Formula	Space group	System	Theory	Remark	Result
hexagonal-diamond germanium	P6$_3$/mmc	shear strain of +1.5% between the [0001] and [11$\bar{2}$0] directions	GFN1-xTB (tight binding)	-	E(ε) − E(0) 0.476 meV per atom; shear stress τ 0.417 GPa
Lu	P63/mmc	+3% biaxial strain in the (11-20) plane, other dimensions held	PET-OMat-S (machine-learned potential)	-	E(ε) − E(0) 15.44 meV per atom; average in-plane stress (tensile positive) 2.727 GPa
L12 ZrPt3	Pm-3m	-0.75% biaxial strain in the (001) plane	HSE06	without LO-TO splitting	maximum zone-center phonon frequency (no LO-TO splitting) 177 cm^-1
Cu$_2$Ga$_2$Ge (copper gallium germanide)	P$\bar{3}$m1	-	HSE06	-	calculated band-gap energy 0.0 eV
BaAl$_2$AgGe (barium aluminum silver germanide)	I4mm	-	PBEsol	-	DOS within ~0.2 eV of E$_F$ 0.269 states/eV per atom; Hill-averaged shear modulus G$_H$ 37.44 GPa; aggregate Young's modulus Y (VRH) 93.79 GPa; c$_{11}$ 97.03 GPa; c$_{12}$ 46.85 GPa; c$_{13}$ 45.87 GPa
YNi4In	F-43m	-	HSE06	-	DOS within ~0.2 eV of E$_F$ 0.494 states/eV per atom
MgNaAsO$_4$	I$\bar{4}$	-	r2SCAN	-	effective mass of electrons 0.48 m0
full-Heusler SnPd$_2$Sc	-	ε = +3% along [001], all other strain components zero	HSE03	-	DOS within ~0.2 eV of E$_F$ 0.393 states/eV per atom; average Fermi velocity 6.163 10⁵ m/s